monolayer bismuth selenide contacted by zirconium silicon selenide by r2SCAN+rVV10 → Wad (unrelaxed) 0.302 J/m2, interfacial separation d_int 3.08 Å, WF of the contact 4.930 eV, sheet-induced vacuum level shift 0.062 eV
gold(111)/silicon carbide (11−20) (4H type) interface by r2SCAN+rVV10 (remark: this method failed its lab check) → work of separation W_sep 2.27 J/m2, adhesion work (no more than twice the surface energy of the metal) 2.27 J/m2; vs observed: Au on SiC: work of adhesion = 0.26 J/m² (1423 K, liquid metal)
film of Ag2BaS2(10-11) on cubic strontium zirconate (100) by r2SCAN+rVV10 → work of separation W_sep 1.33 J/m2, shortest nearest-neighbour distance across the interface 2.64 Å, dipole-induced potential shift at the interface 0.55 eV
gadolinium stannate (110) on InGaAs2(100) [zincblende (110)] by r2SCAN+rVV10 with HSE06 band edges (remark: 4f levels left out) → VBM of the film relative to the substrate -2.67 eV, CBM of the film relative to the substrate 1.33 eV
Mg3Nb6O11(01-12) on InGaSb2(001) [zincblende (100)] by r2SCAN+rVV10 with HSE06 band edges → VBM of the film relative to the substrate -0.63 eV, CBM of the film relative to the substrate 0.44 eV
indium phosphide/ZnxMg1−xSe (x = 0.4375) interface on InP(110) by HSE06 with spin–orbit coupling (remark: this method failed a lab check: barrier for electrons) → CBM of the second layer relative to the first layer 0.470 eV
gallium phosphate (0001) on beryllium oxide (11-20) by r2SCAN+rVV10 with HSE06 band edges → VBM of the film relative to the substrate -0.53 eV, CBM of the film relative to the substrate -3.42 eV
crystalline Ti3WC4 on amorphous ZrO2 with 7 O/nm² between them by DFT (r2SCAN) (remark: a learned potential made the glass) → work function of the separated electrode 5.452 eV